Computed values

Sc2SnTe4 (C2/m), holes
functional: r²SCAN + SOC
remark: The undoped crystal's own electrons and holes change the coefficient by 10 μV/K or more up to 10¹⁹ per cm³ at 300 K, up to 10²⁰ at 600 K and up to 10²⁰ at 900 K, and the second set's often at heavier doping and lower temperature too. Those values, of which some even have their sign reversed, hang on the gap, and on giving electrons and holes the same relaxation time. r2SCAN usually makes a gap too narrow. HSE06 gives these bands a gap of 0.27 eV
Seebeck coefficient at room temperature and a carrier concentration of 1e+18 cm⁻³: -62 μV/K
Seebeck coefficient at room temperature and a carrier concentration of 1e+19 cm⁻³: 56 μV/K
Seebeck coefficient at room temperature and a carrier concentration of 1e+20 cm⁻³: 78 μV/K

cubic calcium metasilicate perovskite (Pm3̄m)
functional: r2SCAN
closest Si–O contact distance: 1.79 Å
closest Ca–O contact distance: 2.52 Å

Ca₆PdO₈ (calcium palladium oxide) (Fm3̄m)
functional: r2SCAN
remark: without LO-TO splitting
highest Γ-point phonon frequency: 497 1/cm

perovskite gadolinium chromite, T = 600 K
functional: r²SCAN+U
lattice thermal conductivity κL in the a direction: 4.4 W m-1 K-1
lattice thermal conductivity along [010]: 4.5 W m-1 K-1
lattice thermal conductivity along the c axis: 4.7 W m-1 K-1